Simulation summary

Within r2SCAN, BaZn4Al4 (#216) is found to have an E_f of -0.08 eV per atom. Within r2SCAN, CsCr5Te4Se4 (#12) is found to have an E_f of -0.75 eV per atom. Within HSEsol, SrAgP (#194) is found to have an E_f of -0.84 eV per atom. LiZn2BO4 (#7) was studied in r2SCAN, where its E_f equals -2.08 eV per atom. Within r2SCAN, Na2HgCl4 (#55) is found to have an E_f of -1.52 eV per atom. ordered Mg0.5Zn0.5Be2N2 (#160) was studied in HSEsol, where its E_f equals -0.92 eV per atom. Mn5WTe8 (#5) was studied in r2SCAN+rVV10, where its E_f equals -0.18 eV per atom. LiOsWO6 (#150) was studied in HSE06, where its E_f equals -1.64 eV per atom. Within r2SCAN, Zr2Pb15S3 (#187) is found to have an E_f of -0.44 eV per atom. Within r2SCAN, double perovskite Ba2LuTaO6 is found to have an E_f of -3.49 eV per atom. CrBrCl (#109) was studied in r2SCAN+U, where its E_f equals -1.16 eV per atom. Within r2SCAN, Cr3Si-type V3Ni (nonmagnetic calculation) is found to have an E_f of -0.17 eV per atom. PbAs2S12 (P1) was studied in PBE, where its E_f equals -0.08 eV per atom. orthorhombic perovskite NdScO3 was studied in r2SCAN, where its E_f equals -3.79 eV per atom. Within HSE06+D3, NbO2I (#62) is found to have an E_f of -2.05 eV per atom. Within PBE, RbLi2SrH5 (#123) is found to have an E_f of -0.36 eV per atom.